DFT results

gaseous HfH2F⁻, anion of: fluorodihydridohafnium
functional: ωB97M-V//ωB97X-D3(BJ)
ground-state multiplicity: 1

a-InGaZnO (In:Ga:Zn = 4:2:3), H atom (neighbours Ga at 1.56 Å (which has 3 O), Ga at 1.91 Å (3 O); nearest O at 2.48 and 2.50 Å; H at 2.08 Å) at an O vacancy holding two H (charge 0; as two H on metals; the missing O was bonded to 2 In and 2 Ga; nearest metals Ga at 1.7 Å, Ga at 2.2 Å, In at 2.4 Å, In at 2.4 Å and Zn at 3.6 Å)
functional: LAK on r2SCAN geometries
remark: such values missed their lab check, which had only other elements; a learned potential made the glass
electric quadrupole coupling constant C_Q of the ²H nucleus: 0.087 MHz
asymmetry ηQ of the quadrupole coupling tensor: 0.19

4H-SiC substrate with its polar faces covered by nitrided SiO2, C atom (bonded to 4 Si at 1.74 to 1.85 Å; 2.2 Å from the defect's centre; 1.8 Å into the 4H-SiC from the interface at the Si face (0001) of 4H-SiC) at a C dangling bond (backed by three Si, a C adatom over a second-layer C) (charge 0; spin moment 1 μB; 0.4 Å into the amorphous SiO2 from the interface at the Si face (0001) of 4H-SiC) in a stack
functional: PBEsol ΔSCF on HSE06 geometries
remark: atoms' shifts narrowly missed their lab check; one small model of the interface; the mean of any spin-split line
C 1s core-level shift (CLS) referenced to the average binding energy inside the 4H-SiC with the defect absent: -0.93 eV

H interstitial in amorphous InGaZnO4 (cooling rate 270 K/ps), Fermi level at the conduction band minimum, against ½H2
functional: r2SCAN meta-GGA
remark: a learned potential made the glass; not checked against measurements; some of its traps are shallow in r2SCAN, and may ionise in a larger cell
root-mean-square deviation of the formation energy from its site average, charge -1: 0.43 eV

4H-SiC in P63mc, Hf on C's site, on the 2b site with 4 Si neighbours at a mean 1.88 Å
functional: HSE06 hybrid DFT
remark: a charge may not be stable
max. stable charge state q: 3 e

substitutional Nb on the S site in freestanding 2H-MoS2 monolayer
functional: HSE06 hybrid DFT
remark: such sites, shapes and spins missed their lab check
net magnetic moment from spin at q = +1: 0.0 Bohr magnetons
minimum Nb–Mo distance for defect charge +1: 2.55 Å
atomic charge of Nb by Bader partitioning, total charge +1: 1.07 e
net magnetic moment from spin at q = 0: 1 Bohr magnetons
minimum Nb–Mo distance for defect charge 0: 2.62 Å
atomic charge of Nb by Bader partitioning, total charge 0: 0.99 e

parallel bilayer of WS2 on MoS2 in AbA AbA stacking, sites lettered from the bottom, anions in capitals, strained to a common lattice
functional: r2SCAN+rVV10
remark: not checked against measurements
ΔE relative to AbA BcB stacking: 66.45 meV per unit cell
spacing of the atomic planes bounding the van der Waals gap: 3.719 Å
out-of-plane potential difference (top minus bottom, in vacuum): 13.4 mV

elementary step Ru(CH2CHCHCH2)(CO)3* + * → Ru(CH2CHCHCH2)(CO)2* + CO* on Ru(0001)
functional: rev-vdW-DF2
r(Ru···C) of the scissile bond in the transition structure: 2.83 Å
absolute value of the transition-state imaginary frequency, frozen slab: 159 cm⁻¹
net QTAIM charge on the adsorbate in the transition state: -1.19 e
zero-point energy contribution to the forward activation barrier: -0.06 eV

the reaction WF6* + H* → WF5* + HF* on Si-terminated tetragonal WSi2(112)
functional: harmonic transition-state theory on r2SCAN+rVV10//rev-vdW-DF2
remark: the same calculation in rev-vdW-DF2 missed its lab check on barriers; only an estimate, as no saddle converged; further bonds break past the saddle
log10 of the forward reaction rate per site in s⁻¹ at unit coverages and 200 °C: -6.5
log10 of the forward reaction rate per site in s⁻¹ at unit coverages and 300 °C: -3.3
log10 of the forward reaction rate per site in s⁻¹ at unit coverages and 400 °C: -1.1
log10 of the backward rate constant in site⁻¹ s⁻¹ at 300 °C and unit coverages: 5.5

O-vacancy defect near the interface of an amorphous Al2O3 film on amorphous In3GaZn2O8, 1.4 Å into the amorphous Al2O3 from interface 2, total charge +2, reaction: H in the O vacancy + H on a nearby anion → the vacancy + H2
functional: HSE06 + transition-state theory with a kT/h prefactor
remark: one path at one site in one model; the reactants have a lower arrangement; not checked against measurements
log10(kf/s⁻¹) with zero-point energy correction at 125 °C: -1.9
log10(kf/s⁻¹) with zero-point energy correction at 400 °C: 4.4

α-quartz SiO2(0001) surface with a geminal silanol density of 9.7 nm⁻², ordered monolayer of the aminosilane C15H35NSi (O-H* + R-SiMe2(NMe2) → O-SiMe2R* + HNMe2, R = undecyl), 2.44 molecules per nm², 2 per cell
functional: rev-vdW-DF2
N_gauche in the tails: 0 per cell
avg. no. of bonds to substrate: 1 per molecule
average Si–O bond length (molecule–surface): 1.71 Å

hydroxylated monoclinic HfO2(001), with 7.6 bridging OH per nm², after replacing 0.9 OH per nm² by Cl, reaction OH(surface) + 1/2 Cl2(g) → Cl(surface) + 1/2 O2(g) + 1/2 H2(g), 1.05 nm² cell
functional: HSE06//r2SCAN+rVV10
remark: not checked against measurements
mean ΔE_rxn from zero up to this coverage: 1.72 eV

bare W(110), reaction Hf(NMe2)4 → C8H23HfN4* + H* (by C-H scission; Hf(NMe2)4 = tetrakis(dimethylamido)hafnium) at a full inhibitor layer of butanal (bound by butanal → C4H7O* + ½ H2; 4.0 per nm²), 1.48 nm² cell
functional: r2SCAN+rVV10
remark: an unconfirmed saddle
transition-state C–H distance (reacting atoms): 1.70 Å
transition-state H–W distance (reacting atoms): 2.01 Å
transition-state C–W distance (reacting atoms): 3.65 Å

non-crystalline TiO2 with 4.1 OH groups per square nanometre and Ru(CO)3(tmm·H) grafted onto O by reaction of Ru(tmm)(CO)3 with a surface O-H group, H2 adsorbed, 1.46 nm² cell
functional: r2SCAN+rVV10
remark: not checked against measurements; one patch of a glass that a learned potential made
molecular ΔE_ads (negative for binding): -0.10 eV

reaction BC* → B* + C* on Ni/Si-terminated NiSi(111)
functional: harmonic transition-state theory on RPBE//rev-vdW-DF2
log10(k1/s⁻¹), forward step, T = 200 °C: 0.7
log10(k1/s⁻¹), forward step, T = 300 °C: 2.9
log10(k1/s⁻¹), forward step, T = 400 °C: 4.4

InP, In vacancy (V_In), net spin 1 μB at charge 0 and 2 μB at charge -1, in a metastable form at charge 0
functional: HSE06 hybrid DFT
remark: the same atoms are lower as another defect; may be a broken-symmetry spin state; the spin is unsure
total mass-weighted distortion ΔQ (0/-1): 4.91 amu^½ Å
largest single-atom relaxation between charge states 0 and -1: 0.47 Å

bare Mo(110), reaction BCl3 → BCl2* + Cl* (dissociative adsorption), 1.12 nm² cell
functional: r2SCAN+rVV10
Bader net atomic charge on the reacting B atom, transition state: 0.94 e
Bader net atomic charge on the reacting Cl atom, transition state: -0.58 e

asymmetric 52.2° grain boundary (3 -4 0)/(2 -11 10) (Σ75) in CsCl-type RhAl
functional: r2SCAN meta-GGA
remark: not checked against measurements
grain boundary energy (γgb): 1.72 J/m^2

gaseous Hf(EtCp)(NMe2)2, name: bis(dimethylamido)(ethylcyclopentadienyl)hafnium
functional: binary-encounter-Bethe (BEB) theory on Hartree-Fock orbitals with an ωB97M-V threshold
remark: not checked against measurements; Hartree-Fock's electronic state may differ from DFT's
Maxwellian EII rate coefficient at kT_e = 2 eV: 2.9e-15 m³/s
Maxwellian EII rate coefficient at kT_e = 3 eV: 1.3e-14 m³/s
Maxwellian EII rate coefficient at kT_e = 5 eV: 6.1e-14 m³/s
Maxwellian EII rate coefficient at kT_e = 10 eV: 2.7e-13 m³/s

bare TiN(100) surface, reaction RuO4 → RuO3* + O* at a full inhibitor layer of butanal (bound by butanal → C4H7O* + ½ H2; 5.6 per nm²), 1.78 nm² cell, gas at 10 Pa
functional: transition-state theory on r2SCAN+rVV10
remark: not checked against measurements; a higher saddle may lie on the way; each molecule is taken to wait as the bound ion; from a constrained structure, not a true saddle; its electronic state is in doubt; the inhibitors move aside, over an unknown barrier; the top may be a constrained point on the way into the layer; with estimated vibrations
log10 of the reactive sticking coefficient at 250 °C: -2.0

ligand dissociation over Si-terminated CoSi2(111) (*Co(CH3C(O)CHC(CH2)O) → *Co + *CH3C(O)CHC(CH2)O)
functional: RPBE//rev-vdW-DF2
remark: the saddle has no imaginary mode on a rigid slab; the surface itself rearranges; the barrier may be too low, as DFT didn't follow the whole path
forward activation barrier from the adsorbed reactant: 0.54 eV

an isolated pair of neutral H and Cr atoms, lowest electronic state found, head-on collision, by centre-of-mass energy
functional: scalar-relativistic PBE0
remark: not checked against measurements
minimum interatomic separation R_min in a collision at 1 eV: 1.122 Å
minimum interatomic separation R_min in a collision at 3 eV: 1.028 Å
minimum interatomic separation R_min in a collision at 10 eV: 0.847 Å
minimum interatomic separation R_min in a collision at 30 eV: 0.639 Å
minimum interatomic separation R_min in a collision at 100 eV: 0.4343 Å
minimum interatomic separation R_min in a collision at 300 eV: 0.2819 Å

wurtzite AlN with Zn on 12.5% of the cation sites and Ti on 12.5% of the cation sites, stress-free, one quasi-random Al36Zn6Ti6N48 cell, lowest unconstrained path found for polarization reversal in 48 formula units
functional: HSE06 on r2SCAN+rVV10 geometries
remark: not checked against measurements
polarization reversal barrier: 73.8 meV per formula unit

gaseous TiCl3(SMe), name: trichloro(methanethiolato)titanium
functional: ωB97X-D3(BJ)
ZPVE: 1.196 eV